Calculations on PtAgCu2 (#166) with PET-OMAD-S (machine-learned potential) yield an elastic modulus C44 of 44.64 GPa, a Poisson's ratio from the Hill-averaged bulk and shear moduli of 0.344, an isotropic aggregate V_P of 4.288 km/s, a transverse elastic wave velocity in the polycrystal of 2.091 km/s and a θ_D^el of 291.9 K.